Calculated properties

GaNaTe₂ (space group #140) by Boltzmann equation in r2SCAN -> mean width of the phonons, as a share of their frequency, at 300 K by the Boltzmann equation in r2SCAN 9.86 %
InAsTe3 (space group P21/m) by Boltzmann equation in r2SCAN+rVV10 -> mean width of the phonons, as a share of their frequency, at 300 K by the Boltzmann equation in r2SCAN 4.98 %